First-principles data

1. amorphous SiO2 surface with an OH density of 4.1 nm⁻², reaction O-H* + HfCp(NMe2)3 → O-Hf(C5H5)(NMe2)2* + HNMe2 (HfCp(NMe2)3 = (cyclopentadienyl)tris(dimethylamido)hafnium) at a full inhibitor layer of (dimethylamino)trimethylsilane (bound by SiMe3(NMe2) + H* → SiC3H9* + C2H7N; 2.8 per nm²), 10 Pa gas pressure, 1.45 nm² cell: transition-state theory on rev-vdW-DF2//r2SCAN+rVV10 (remark: not checked against measurements; from a constrained structure, not a true saddle; one patch of a glass that a learned potential made; the slab has a lower form; with estimated vibrations) Arrhenius activation energy of the surface reaction starting from the adsorbed state at 250 °C 2.53 eV, log10 of the forward rate constant from the adsorbed state (s⁻¹) at 250 °C -14.1, log10 of the reactive sticking coefficient at 250 °C -29.2
2. pristine (100) surface of TiN, reaction Ru(chd)(CO)3 → Ru(chd)(CO)2* + CO* (Ru(chd)(CO)3 = tricarbonyl(1,3-cyclohexadiene)ruthenium) at a full inhibitor layer of acetic acid (bound by AcOH → C2H3O2* + ½ H2; 5.6 per nm²), less one molecule per cell,, 10 Pa gas pressure, 1.78 nm² cell: transition-state theory on optB88-vdW//r2SCAN+rVV10 (remark: not checked against measurements; from a constrained structure, not a true saddle; with estimated vibrations) Arrhenius activation energy of the surface reaction starting from the adsorbed state at 250 °C 1.52 eV, log10 of the forward rate constant from the adsorbed state (s⁻¹) at 250 °C -1.6, log10 of the gross forward rate per site in s⁻¹ at 250 °C, not corrected for the reverse reaction -3.6
3. W (110), bare, reaction [C2H3O2]* + AlMe2(OiPr) → Me* + [C2H3O2]AlMe(OiPr)* (AlMe2(OiPr) = isopropoxodimethylaluminium) at a full inhibitor layer of acetic acid (bound by AcOH → C2H3O2* + ½ H2; 7.4 per nm²), 10 Pa gas pressure, 1.48 nm² cell: transition-state theory on r2SCAN+rVV10 (remark: not checked against measurements; a higher saddle may lie on the way; from a constrained structure, not a true saddle; with estimated vibrations) Arrhenius activation energy of the surface reaction starting from the adsorbed state at 250 °C 1.94 eV, log10 of the frequency factor for reaction of the adsorbed molecule in s⁻¹ at 250 °C 13.1, log10 of the forward rate constant from the adsorbed state (s⁻¹) at 250 °C -5.6, log10 of the reverse rate constant in s⁻¹ at 250 °C 11.2, log10 of the gross forward rate per site in s⁻¹ at 250 °C, not corrected for the reverse reaction -6.7
4. a-Si3N4 with 4.3 NH2/nm² and 4.3 NH/nm², reaction N-H* + HfCp(NMe2)3 → N-Hf(C5H5)(NMe2)2* + HNMe2 (HfCp(NMe2)3 = (cyclopentadienyl)tris(dimethylamido)hafnium) at a full inhibitor layer of acetic acid (bound by AcOH + NH2* → C2H3O2* + NH3; 4.3 per nm²), less one molecule per cell,, 10 Pa gas pressure, 1.16 nm² cell: transition-state theory on r2SCAN+rVV10 (remark: not checked against measurements; its edge-sharing tetrahedra may be unusually reactive; one patch of a glass that a learned potential made; the slab has a lower form; with estimated vibrations) Arrhenius activation energy of the surface reaction starting from the adsorbed state at 250 °C 1.37 eV, log10 of the frequency factor for reaction of the adsorbed molecule in s⁻¹ at 250 °C 10.3, log10 of the forward rate constant from the adsorbed state (s⁻¹) at 250 °C -2.9, log10 of the reverse rate constant in s⁻¹ at 250 °C 7.3, log10 of the reactive sticking coefficient at 250 °C -14.1
5. Cu (111), bare, reaction Ru(EtCp)2 → C14H17Ru* + H* (by C-H scission; Ru(EtCp)2 = bis(ethylcyclopentadienyl)ruthenium) at a full inhibitor layer of hexafluoroacetylacetone (enol) (bound by Hhfac → C5HO2F6* + ½ H2; 2.7 per nm²), 10 Pa gas pressure, 1.48 nm² cell: transition-state theory on optB88-vdW//r2SCAN+rVV10 (remark: not checked against measurements; the inhibitors move aside, over an unknown barrier; with estimated vibrations) Arrhenius activation energy of the surface reaction starting from the adsorbed state at 250 °C 1.45 eV, log10 of the forward rate constant from the adsorbed state (s⁻¹) at 250 °C -0.1, log10 of the reverse rate constant in s⁻¹ at 250 °C 8.4, log10 of the reactive sticking coefficient at 250 °C -11.9
6. amorphous Al2O3 surface with an OH density of 7.2 nm⁻², reaction O-H* + BuCN → O-(BuCN·H)* (BuCN = pentanenitrile), 10 Pa gas pressure, 1.11 nm² cell: transition-state theory on ωB97M-V//r2SCAN+rVV10 (remark: r2SCAN+rVV10 missed its lab check on sticking probabilities; a higher saddle may lie on the way; one patch of a glass that a learned potential made; the slab has a lower form) Arrhenius activation energy of the surface reaction starting from the adsorbed state at 250 °C 1.57 eV, log10 of the forward rate constant from the adsorbed state (s⁻¹) at 250 °C -3.5, log10 of the reverse rate constant in s⁻¹ at 250 °C 3.4, log10 of the gross forward rate per site in s⁻¹ at 250 °C, not corrected for the reverse reaction -6.4
7. Ru (0001), bare, reaction MoO2Cl2 → MoO2Cl* + Cl* at a full inhibitor layer of acetic acid (bound by AcOH → C2H3O2* + ½ H2; 7.6 per nm²), 10 Pa gas pressure, 1.57 nm² cell: transition-state theory on r2SCAN+rVV10 (remark: not checked against measurements; the adsorbed precursor is ionized, so this holds only at about one per cell; the inhibitors move aside, over an unknown barrier; with estimated vibrations) Arrhenius activation energy of the surface reaction starting from the adsorbed state at 400 °C 1.42 eV, log10 of the frequency factor for reaction of the adsorbed molecule in s⁻¹ at 400 °C 12.3, log10 of the forward rate constant from the adsorbed state (s⁻¹) at 400 °C 1.6, log10 of the gross forward rate per site in s⁻¹ at 400 °C, not corrected for the reverse reaction -6.4
8. Mo (110), bare, reaction Mo(CO)6 → Mo(CO)5* + CO* at a full inhibitor layer of (dimethylamino)trimethylsilane (bound by SiMe3(NMe2) → SiC5H14N* + ½ H2; 2.0 per nm²), 10 Pa gas pressure, 1.54 nm² cell: transition-state theory on r2SCAN+rVV10 (remark: not checked against measurements; from a constrained structure, not a true saddle; its electronic state is in doubt; the inhibitors move aside, over an unknown barrier; the rate leaves out the wait in a deeper state, so may be far too fast; the top may be a constrained point on the way into the layer; with estimated vibrations) Arrhenius activation energy of the surface reaction starting from the adsorbed state at 250 °C 0.51 eV, log10 of the frequency factor for reaction of the adsorbed molecule in s⁻¹ at 250 °C 10.8, log10 of the forward rate constant from the adsorbed state (s⁻¹) at 250 °C 5.9
9. hydroxylated (-111) surface of monoclinic ZrO2, with 4.5 bridging OH groups per nm², reaction [C4H10O3P]H* + Ru(EtCp)2 → [C4H10O3P]Ru(EtCp)* + EtCpH (Ru(EtCp)2 = bis(ethylcyclopentadienyl)ruthenium) at a full inhibitor layer of butylphosphonic acid (bound by BuPO3H2 + OH* → PC4H10O3* + H2O; 4.5 per nm²), 10 Pa gas pressure, 1.33 nm² cell: transition-state theory on rev-vdW-DF2//r2SCAN+rVV10 (remark: not checked against measurements; the reference layer relaxed to a lower form; with estimated vibrations) Arrhenius activation energy of the surface reaction starting from the adsorbed state at 250 °C 3.08 eV, log10 of the forward rate constant from the adsorbed state (s⁻¹) at 250 °C -17.2, log10 of the reverse rate constant in s⁻¹ at 250 °C 4.7, Arrhenius desorption energy E_des of the gaseous product, T = 250 °C 1.01 eV, decadic logarithm of the rate constant for release of the gaseous product from the surface in s⁻¹ at 250 °C 6.5, log10 of the reactive sticking coefficient at 250 °C -29.7
10. amorphous HfO2 surface with an OH density of 6.7 nm⁻², reaction MoCl5 → MoCl4* + Cl*, 10 Pa gas pressure, 1.19 nm² cell: transition-state theory on ωB97M-V//r2SCAN+rVV10 (remark: r2SCAN+rVV10 missed its lab check on sticking probabilities; includes a rearrangement of the surface; one patch of a glass that a learned potential made; other bonds change too) Arrhenius activation energy of the surface reaction starting from the adsorbed state at 250 °C 0.37 eV, log10 of the forward rate constant from the adsorbed state (s⁻¹) at 250 °C 8.4
11. amorphous Ta2O5 with 4.7 OH per nm², reaction O-H* + Ru(PhEt)(Et-chd) → O-Ru(PhEt)(Et-chd·H)* (Ru(PhEt)(Et-chd) = (1-ethyl-1,4-cyclohexadiene)(ethylbenzene)ruthenium), 1.27 nm² cell, gas at 10 Pa: transition-state theory on HSE06-D3(BJ)//r2SCAN+rVV10 (remark: r2SCAN+rVV10 missed its lab check on sticking probabilities; a lower path may exist; a structure isn't fully relaxed; one patch of a glass that a learned potential made; the slab has a lower form; with estimated vibrations) Arrhenius activation energy of the surface reaction starting from the adsorbed state at 250 °C 0.68 eV, log10 of the forward rate constant from the adsorbed state (s⁻¹) at 250 °C 5.1, log10 of the gross forward rate per site in s⁻¹ at 250 °C, not corrected for the reverse reaction 4.1
12. AlN(0001), with NH2 on three in four of the top Al atoms and NH3 on the rest, carrying the product of N-H* + Mo(NtBu)2(NMe2)2 → N-Mo(NtBu)2(NMe2)* + HNMe2, reaction Mo(NtBu)2(NMe2)* + H2 → MoH(NtBu)2* + HNMe2, 10 Pa gas pressure, 1.00 nm² cell: transition-state theory on r2SCAN+rVV10 (remark: not checked against measurements; the adsorbed and transition states count from slightly different forms of the surface; the polar slab has an unscreened field; the precursor's own reaction is doubtful; the reference surface relaxed to a lower form) Arrhenius activation energy of the surface reaction starting from the adsorbed state at 250 °C 1.68 eV, log10 of the frequency factor for reaction of the adsorbed molecule in s⁻¹ at 250 °C 9.3, log10 of the forward rate constant from the adsorbed state (s⁻¹) at 250 °C -6.9